Calculations on VC (P-6m2) with DFT-PBEsol yield a longitudinal speed of sound in a polycrystal of 9.213 km/s, a transverse speed of sound in a polycrystal of 5.106 km/s and an elastic Debye temperature of 813.1 K.
With DFT (r2SCAN), we obtain for NbCo2Pt (P4/mmm) (at the lattice parameters of VCo2Pt) a longitudinal speed of sound in a polycrystal of 6.352 km/s, a transverse speed of sound in a polycrystal of 3.526 km/s and an elastic Debye temperature of 504.8 K.
With MACE-MPA-0 (machine-learned potential), we obtain for Pd3Si (Pm-3m) a longitudinal speed of sound in a polycrystal of 5.338 km/s, a transverse speed of sound in a polycrystal of 2.708 km/s and an elastic Debye temperature of 370.1 K.
With PET-OMat-S (machine-learned potential), we obtain for WNi7 (Fm-3m) a longitudinal speed of sound in a polycrystal of 5.616 km/s, a transverse speed of sound in a polycrystal of 2.932 km/s and an elastic Debye temperature of 434.3 K.